Calculated properties

trigonal HfZrCN (space group P3m1, no. 156) by r2SCAN meta-GGA → unit-cell edge length a 3.205 Å, lattice constant c 5.530 Å
ordered Ga0.2Al0.2In0.6Sb (space group No. 8) by PET-OMAD-S (machine-learned potential) → formation enthalpy -0.1 eV atom⁻¹
GaBAsSb (space group R3m), (11-20) surface, 7.7 Å film by HSE06@PBE → calculated min. direct gap 1.596 eV
CrB-type CaSi (space group Cmcm), (001) surface, 3.9 Å film by r2SCAN meta-GGA → electronic density of states near the Fermi level (within about 0.2 eV) 1.150 states/eV per atom